DFT results

DFT (r2SCAN) gives a neutral S vacancy (site 5 of 7) in Mo3ReS7Te (P3m1) (36-atom cell) a mean density of states in a window of roughly ±0.4 eV centred on EF of 0.242 states/eV per atom. DFT (LDA) gives a neutral O vacancy (site 3 of 3) in KLaTi₂O₆ (P4/mmm) (40-atom cell) an avg. 1NN radial relaxation around the defect (+ outward, − inward) of 0.219 Å and a maximum host-atom displacement Δr_max of 0.219 Å. DFT (PBE) predicts that AgBiAsI (P3m1) has a unit cell dimension a of 4.275 Å, a c-axis lattice parameter of 7.521 Å, a crystal density of 7.237 g cm⁻³, an average nearest-neighbor distance ⟨dNN⟩ of 2.931 Å and a minimum atomic pair distance r_min of 2.897 Å. PBE+D3(BJ) gives a nanosheet of ordered Bi₂Se₀.₅S₂.₅ (Pm) (1 layer) a formation enthalpy of -0.41 eV per atom. BLYP predicts that the (010) surface of HfSiO₄ (Cmmm) (9.8 Å film) (remark: doubtful: it includes the strain energy of another functional's geometry) has a surface formation energy of 1.21 J/m^2. rSCAN predicts that a neutral P vacancy in CuPt-ordered GaP₀.₅As₀.₅ (28-atom cell, from the pure elements) (remark: doubtful: it includes the strain energy of another functional's geometry) has an E_f of 4.02 eV. DFT (PBEsol) gives the (101) surface of Zr2Ir (I4/mcm) (10.6 Å film) an average nearest-neighbor distance ⟨dNN⟩ of 2.675 Å, a slab thickness between the outermost nuclei of 9.035 Å and a minimum atomic pair distance r_min of 2.606 Å. DFT (PBE) predicts that AgCuO₂ (C2/m) has a mean density of states in a window of roughly ±0.2 eV centred on EF of 0.379 states/eV per atom and an avg. Fermi velocity vF of 2.029 10⁵ m/s. rSCAN predicts that Al3P2As (P3m1) has a theoretical widest gap in the density of states around EF of 1.688 eV and a theoretical E_LUMO − E_HOMO of 1.688 eV. DFT (r2SCAN) gives the (010) surface of K₂PdO₂ (Immm) (10.5 Å film) (remark: doubtful: it includes the strain energy of another functional's geometry) a surface formation energy of 0.63 J/m^2. rev-vdW-DF2 gives Al substituting for Si in Ge2SiC (P-4m2) (1 in 8) a mean density of states in a window of roughly ±0.4 eV centred on EF of 0.152 states/eV per atom. PET-OMat-S (machine-learned potential) gives the (110) surface of WMoGe2Si2 (C2/m) (9.0 Å film) a surface formation energy of 1.71 J/m^2.